Simulation summary

| formula | symmetry | system | method | remark | result |
|---|---|---|---|---|---|
| AlB2P2N | P3m1, No. 156 | - | MACE-MPA-0 (machine-learned potential) | doubtful: it relaxed to a cell whose proportions differ from the given one's by over 8% | C44 53.14 GPa; ν_VRH 0.364; longitudinal acoustic velocity (polycrystalline average) 8.248 km/s; aggregate shear-wave velocity VS 3.818 km/s; Debye temperature from elastic constants 575.7 K |
| zinc-blende HfC | - | [111] axis strained by +2.4%, remaining dimensions unchanged | PBEsol | without LO-TO splitting | highest phonon wavenumber at q = 0 (without LO–TO splitting) 546 cm^-1 |
| C15 Al2Ca | - | - | SCAN | - | density of states N(E) averaged over approximately EF ± 0.2 eV 0.429 states/eV per atom |
| WMnAu4O6 | P-1, No. 2 | - | r2SCAN | - | magnetic moment 0.2 μB/atom |
| ordered InP0.5As0.5 | R3m, No. 160 | same cell size and shape as In2PSb | PBE | - | theoretical Eg 0.0 eV |
| HfCo | Pm-3m | on the lattice of TiCo | PBE | - | density of states N(E) averaged over approximately EF ± 0.2 eV 0.972 states/eV per atom; maximum local spin moment 0.000 μB; directionally averaged bare plasma frequency 6.904 eV; direction-averaged ρλ 5.392 10⁻¹⁶ Ω m² |
| ZrSi5C6 | P3m1, No. 156 | same cell size and shape as TiSi5C6 | r2SCAN | - | theoretical lowest direct band-gap energy E_dir 1.277 eV |
| Zn2SrP2 | P-3m1, No. 164 | - | r2SCAN | - | average volume per atom 21 Å³/atom |